Within r²SCAN, for the best-conducting or the mean polarisation, cubic PtZnGa in F-43m, No. 216 is found to have a lowest plasmon energy (best-conducting or mean polarization) of 14.90 eV.

Within r2SCAN meta-GGA, trigonal BaZn2V2O8 in P-3, No. 147 is found to have an electronic dielectric constant of 3.22, a frequency of the lowest-lying optic mode at the zone centre of 63 cm-1 and a highest zone-centre vibrational frequency including the LO shift of 1053 cm-1.

Within r²SCAN+rVV10, orthorhombic Na4Zn4BiP3 in Amm2, No. 38 is found to have a ρ_calc of 4.53 g/cm^3 and an atomization energy per atom of 2.46 eV/atom.

NaAlO2 in Pbca was studied in r2SCAN meta-GGA, where its static dielectric constant ε0 equals 7.2.

monoclinic AcCBr in C2/m, No. 12 was studied in r²SCAN+rVV10, where its minimum ħω_p over polarizations equals 0.12 eV, its solar absorptance of a flat surface equals 57 %, its Q_LSP (−ε′/ε″) at 633 nm equals 0.00, its reflectivity at 633 nm equals 34 %, its visible light transmission (VLT) at 10 nm film thickness equals 80 % and its reflectance difference between polarizations at 633 nm equals 62 points.

Within HSE06 hybrid DFT, Ca4P2O in I4/mmm is found to have a calculated bandgap of 2.04 eV.

Within phonons at Γ and the response to a field (r²SCAN+rVV10), rock-salt barium telluride (temperature: 300, bands: hse06, carriers: electrons, doping: 19) is found to have a low-frequency dielectric constant used as input to AMSET of 11.1 and an effective polar-mode energy Epo of 17 meV.

Within r²SCAN+rVV10, Ta7O15 in I-4m2 is found to have an atomic volume of 12.4 A^3/atom.

tetragonal BaRh2GeAs in I4mm, No. 107 was studied in r2SCAN meta-GGA, where its net magnetization equals 0.00 Bohr magnetons per atom.

Within r2SCAN meta-GGA, NiAs-type titanium(II) sulfide is found to have a ρ_calc of 4.45 g/cm^3, a formation energy ΔEcp relative to the most competing phases of 65 meV per atom and a DOS at the Fermi level of 0.72 per eV per atom. Experimentally, it has a density of 4.46 g/cm³ (hexagonal, theoretical density).

Within r²SCAN+rVV10, monoclinic ordered Ta0.5Nb0.5O2Cl in P21/m, No. 11 is found to have an atomic volume of 15.8 A^3/atom.

Within r2SCAN meta-GGA, cubic sodium yttrium sulfide in Fd-3m, No. 227 is found to have a ρ_calc of 3.24 g/cm^3 and an atomization energy per atom of 4.92 eV/atom.